{"formula": "CdZn4S2Se3", "sg": "Imm2, #44", "case": "I substituting for S (I_S) (next to 4 Zn), 1 of 6 replaced", "xc": "r²SCAN", "unit-cell parameter a [Å]": 4.036, "unit-cell parameter b [Å]": 4.060, "lattice parameter c [Å]": 28.81, "⟨d⟩ from the doped site to its 4 NNs [Å]": 2.814, "relative change in volume per atom [%]": 4.775}
{"formula": "AgNi2GaF8", "sg": "Cmmm, #65", "xc": "r²SCAN", "unit-cell parameter a [Å]": 6.648, "unit-cell parameter b [Å]": 6.796, "lattice parameter c [Å]": 6.476}
{"formula": "Zr4N3", "sg": "C2/m", "xc": "r²SCAN", "unit-cell parameter a [Å]": 10.79, "unit-cell parameter b [Å]": 3.260, "lattice parameter c [Å]": 5.615}
{"formula": "Ga2Al3N2P3", "sg": "P1", "case": "Ge substituting for Al (site 2 of 3), 1 in 9", "xc": "r²SCAN", "unit-cell parameter a [Å]": 3.545, "unit-cell parameter b [Å]": 4.890, "lattice parameter c [Å]": 9.648, "avg. dopant–NN distance [Å]": 1.965, "relative change in volume per atom [%]": -0.286}
{"formula": "Sc3Pt2Au", "sg": "P4/mmm", "xc": "r²SCAN", "unit-cell parameter a [Å]": 3.299, "lattice parameter c [Å]": 10.07}
{"formula": "LaO2", "sg": "Immm, #71", "case": "Gd substituting for La (Gd_La), 1 of 10 replaced", "xc": "GGA-PBEsol", "unit-cell parameter a [Å]": 3.687, "unit-cell parameter b [Å]": 4.370, "lattice parameter c [Å]": 11.83, "⟨d⟩ from the doped site to its 8 NNs [Å]": 2.431, "relative change in volume per atom [%]": -1.349}
{"formula": "orthorhombic Cu2GeSe3", "case": "Pb substituting for Ge (Pb_Ge), 1 of 5 replaced", "xc": "r²SCAN", "unit-cell parameter a [Å]": 4.022, "unit-cell parameter b [Å]": 11.85, "lattice parameter c [Å]": 5.565, "⟨d⟩ from the doped site to its 4 NNs [Å]": 2.750, "relative change in volume per atom [%]": 2.487}
{"formula": "Ba3Ga3Si2NbO14", "sg": "P321", "case": "Al substituting for Si, 1 in 4", "xc": "r²SCAN", "unit-cell parameter a [Å]": 8.586, "lattice parameter c [Å]": 5.184, "⟨d⟩ from the doped site to its 4 NNs [Å]": 1.748, "relative change in volume per atom [%]": 0.831}
{"formula": "RbAuI4O12", "sg": "C2, #5", "case": "Mo substituting for I (Mo_I) (site 1 of 2), 1 of 8 replaced", "xc": "GGA-PBEsol", "unit-cell parameter a [Å]": 13.70, "unit-cell parameter b [Å]": 5.869, "lattice parameter c [Å]": 7.840, "⟨d⟩ from the doped site to its 3 NNs [Å]": 1.761, "relative change in volume per atom [%]": 3.572}
{"formula": "CdZn2Te3", "sg": "Cm", "case": "Li substituting for Zn, 1 in 10", "xc": "r²SCAN", "unit-cell parameter a [Å]": 7.642, "unit-cell parameter b [Å]": 13.30, "lattice parameter c [Å]": 4.402, "⟨d⟩ from the doped site to its 4 NNs [Å]": 2.699, "relative change in volume per atom [%]": -0.005}
{"formula": "Al2Ti2GeO9", "sg": "C2/m, #12", "case": "S substituting for O (S_O) (site 3 of 7), 1 of 18 replaced", "xc": "r²SCAN", "unit-cell parameter a [Å]": 15.00, "unit-cell parameter b [Å]": 5.640, "lattice parameter c [Å]": 7.697, "⟨d⟩ from the doped site to its 2 NNs [Å]": 2.244, "relative change in volume per atom [%]": 7.754}
{"formula": "ordered InP0.4Sb0.6", "sg": "Imm2, #44", "xc": "r²SCAN", "unit-cell parameter a [Å]": 4.449, "unit-cell parameter b [Å]": 22.23, "lattice parameter c [Å]": 6.287, "volumetric mass density [g/cm³]": 5.348, "nearest-neighbor distance averaged over all atoms [Å]": 2.648, "mean separation ⟨d⟩ between indium and its 4 closest neighbors [Å]": 2.729}
{"formula": "MnRh5Cu2", "sg": "I4/mmm, #139", "xc": "GGA-PBEsol", "unit-cell parameter a [Å]": 3.766, "lattice parameter c [Å]": 14.44, "volumetric mass density [g/cm³]": 11.30, "nearest-neighbor distance averaged over all atoms [Å]": 2.607, "minimum interatomic distance [Å]": 2.606}
{"formula": "Sc3Pd2In3", "sg": "P-62m, #189", "case": "Al substituting for In (Al_In), 1 of 9 replaced", "xc": "r²SCAN", "unit-cell parameter a [Å]": 7.416, "lattice parameter c [Å]": 3.375, "⟨d⟩ from the doped site to its 12 NNs [Å]": 3.078, "relative change in volume per atom [%]": -0.996}
{"formula": "La2Ni2Ga", "sg": "P4/mbm, #127", "xc": "r²SCAN", "unit-cell parameter a [Å]": 7.386, "lattice parameter c [Å]": 3.876, "volumetric mass density [g/cm³]": 7.303, "nearest-neighbor distance averaged over all atoms [Å]": 2.708, "minimum interatomic distance [Å]": 2.468}
{"formula": "RuNi2Ga3", "sg": "P4/mmm, #123", "xc": "r²SCAN", "unit-cell parameter a [Å]": 3.001, "lattice parameter c [Å]": 8.338}
{"formula": "CaPb2Br6", "sg": "C2/m, #12", "xc": "r²SCAN+rVV10", "unit-cell parameter a [Å]": 17.48, "unit-cell parameter b [Å]": 4.350, "lattice parameter c [Å]": 7.878, "volumetric mass density [g/cm³]": 5.179, "nearest-neighbor distance averaged over all atoms [Å]": 2.921, "cell angle beta (conventional cell) [degrees]": 90.06}
{"formula": "Sr3In11", "sg": "C2/m", "case": "Tl substituting for In (10-fold site), 1 in 22", "xc": "GGA-PBEsol", "unit-cell parameter a [Å]": 12.24, "unit-cell parameter b [Å]": 14.20, "lattice parameter c [Å]": 4.862, "⟨d⟩ from the doped site to its 10 NNs [Å]": 3.253, "relative change in volume per atom [%]": 0.553}
{"formula": "CsCl-type RbH", "case": "Ba substituting for Rb (Ba_Rb), 1 of 16 replaced", "xc": "r²SCAN", "unit-cell parameter a [Å]": 3.589, "⟨d⟩ from the doped site to its 8 NNs [Å]": 2.914, "relative change in volume per atom [%]": 1.528}
{"formula": "Y2Ir4NiGa3", "sg": "C222", "case": "Ge substituting for Ga (4-fold site), 1 in 9", "xc": "r²SCAN", "unit-cell parameter a [Å]": 5.805, "unit-cell parameter b [Å]": 5.815, "lattice parameter c [Å]": 10.32, "⟨d⟩ from the doped site to its 4 NNs [Å]": 2.433, "relative change in volume per atom [%]": 0.214}
{"formula": "Ti2FePt", "sg": "P4/mmm", "case": "Ta substituting for Ti, 1 in 16", "xc": "r²SCAN", "unit-cell parameter a [Å]": 2.865, "lattice parameter c [Å]": 6.893, "⟨d⟩ from the doped site to its 13 NNs [Å]": 2.780, "relative change in volume per atom [%]": 0.496}
{"formula": "Sr5InGa5", "sg": "P-6m2, #187", "case": "Ca substituting for Sr (Ca_Sr) (5-fold site), 1 of 15 replaced", "xc": "r²SCAN", "unit-cell parameter a [Å]": 5.802, "lattice parameter c [Å]": 10.47, "⟨d⟩ from the doped site to its 5 NNs [Å]": 3.257, "relative change in volume per atom [%]": -1.023}
{"formula": "Pt3NiO8", "sg": "R-3m, #166", "xc": "r²SCAN+rVV10", "unit-cell parameter a [Å]": 6.069, "lattice parameter c [Å]": 12.78, "volumetric mass density [g/cm³]": 9.432, "nearest-neighbor distance averaged over all atoms [Å]": 1.949, "average layer-to-layer distance [Å]": 4.261}
{"formula": "LaPdP", "sg": "P63/mmc", "xc": "r²SCAN", "unit-cell parameter a [Å]": 4.280, "lattice parameter c [Å]": 7.991, "experiment": "a = 4.269, c = 7.909 Å (Ni2In type)"}